Task: estimate the r²SCAN+rVV10 on rescaled r²SCAN geometries result for H at a vacancy trap on the Ta sublattice of Ta4N5 (I4/m, tetragonal) (nearest neighbors of H: 1 N) (remark: not checked against measurements).
Answer: binding energy of interstitial H to the vacancy (positive if they attract, without zero-point energy) 1.18 eV and binding energy of interstitial H to the vacancy (positive if they attract, with zero-point energy from r2SCAN) 1.19 eV